First-principles data

Compound & Space group & System & Theory & Remark & Result & experimental value \\
\hline
cubic V1 W1 & No. 221 & 1/1 superlattice & DFT-PBEsol & - & λ$_{ep}$ 0.417; 300 K electron mean free path 10.66 nm & - \\
hexagonal Hg3 Pt2 Sr1 & No. 191 & shear strain of +2.25% between the [0001] and [11-20] directions & DFT-HSE06 & without LO-TO splitting & highest Γ-point phonon frequency 164 cm-1 & - \\
orthorhombic Al1 Ta2 Zn1 & No. 38 & - & DFT-PBEsol & - & electronic density of states near the Fermi level (within about 0.2 eV) 0.469 states/eV per atom; average band velocity magnitude at E$_F$ 3.884 10⁵ m/s; G$_{VRH}$ 68.15 GPa; E$_{VRH}$ 180.5 GPa; polycrystalline Poisson's ratio ν (Hill average) 0.324; longitudinal wave velocity of the polycrystalline aggregate 4.714 km/s & - \\
tetragonal Ga2 Mg1 N4 Sn1 & No. 121 & - & vdW-DF-cx & doubtful: it includes the strain energy of another functional's geometry & formation energy per atom -0.62 eV atom⁻¹ & - \\
cubic Au1 Ca2 Sb1 & No. 225 & - & B3LYP & - & calculated minimum direct energy gap 0.925 eV & - \\
trigonal Ir1 Rh2 & No. 164 & - & DFT-PBEsol & - & basal-plane resistivity scaling figure of merit (ρ$_{0λ}$) 3.574 10⁻¹⁶ Ω m²; out-of-plane (c-axis) ρλ product 4.345 10⁻¹⁶ Ω m² & - \\
trigonal Mo4 Ta2 W3 & No. 164 & - & MACE-MPA-0 (machine-learned potential) & - & formation energy per atom -0.12 eV atom⁻¹ & - \\
α-PbO2-type titanium dioxide & - & - & DFT-r2SCAN & - & lowest zone-center optical phonon frequency (negative if imaginary) 147.4 cm-1; average lattice thermal conductivity at 300 K 7.681 W/(m K); directionally averaged lattice thermal conductivity at 300 K without isotope scattering 7.711 W/(m K) & TiO2 (phase not stated): thermal conductivity = 9 W/(m K) (approximate value) \\
monoclinic Cd1 Mg3 S1 Se1 Te2 & No. 8 & external pressure of 3 GPa & optB88-vdW & - & calculated band-gap energy 1.66 eV & - \\
cubic lithium zinc phosphide & No. 216 & - & DFT (LDA) & - & calculated band-gap energy 1.09 eV & band gap = 2.04 eV (direct) \\
hexagonal Ag1 Mg1 Zn1 & No. 187 & - & AM05 & - & electronic density of states near the Fermi level (within about 0.2 eV) 0.274 states/eV per atom; average band velocity magnitude at E$_F$ 10.55 10⁵ m/s & - \\
triclinic Hg2 Mn1 S2 Se2 Zn1 & No. 1 & +3% biaxial strain parallel to (001) & DFT-PBEsol & - & max. Γ phonon freq. (computed cell) 271.6 cm-1; largest on-site spin moment 4.120 μB; total energy per atom referenced to zero strain 11.55 meV/atom; mean in-plane stress σ$_∥$ (positive = tensile) 2.530 GPa & - \\